Calculated properties

orthorhombic Sr2RhIrIn4 in Amm2 by r²SCAN (remark: metallic, and in good metals electrons carry most of the heat) => K/G 2.12, longitudinal acoustic velocity 3.46 km/s, transverse acoustic velocity 1.86 km/s, mean sound velocity vm 2.08 km/s, ΘD 214 K, minimum lattice thermal conductivity 0.48 W/m·K
orthorhombic Gd2HfO5 in Pnma by r²SCAN => K/G 2.03, longitudinal acoustic velocity 5.15 km/s, transverse acoustic velocity 2.81 km/s, mean sound velocity vm 3.13 km/s, ΘD 381 K, minimum lattice thermal conductivity 1.0 W/m·K
monoclinic SrSe3 in Pc by r2SCAN+rVV10 => K/G 2.44, longitudinal acoustic velocity 3.33 km/s, transverse acoustic velocity 1.71 km/s, mean sound velocity vm 1.92 km/s, ΘD 188 K, minimum lattice thermal conductivity 0.41 W/m·K
orthorhombic Fe4CoIr5 in Pmmm by r²SCAN (remark: metallic, and in good metals electrons carry most of the heat) => K/G 2.24, longitudinal acoustic velocity 5.08 km/s, transverse acoustic velocity 2.69 km/s, mean sound velocity vm 3.00 km/s, ΘD 378 K, minimum lattice thermal conductivity 1.0 W/m·K